Simulation summary

formula	space group	system	method	remark	result
ordered In₀.₅Ga₀.₅As	Pmc2₁	-	LDA	-	formation energy -0.2 eV per atom
Ca2Al3Ge	P-6m2	-	GGA-PBEsol	-	formation energy -0.3 eV per atom
Ti₄AlSiC₂	P-6m2	-	MACE-MPA-0 (machine-learned potential)	-	shear modulus (Hill average) 96.86 GPa; Young's modulus (Hill average) 239.3 GPa; elastic constant C11 296.9 GPa; elastic constant C12 116.7 GPa; elastic constant C13 77.23 GPa; elastic constant C33 237.5 GPa
Na₂CuAsS₄	I-42m	fixed Na₂CuSbS₄ cell	GGA-PBEsol	without LO-TO splitting	highest zone-center phonon frequency 348 cm⁻¹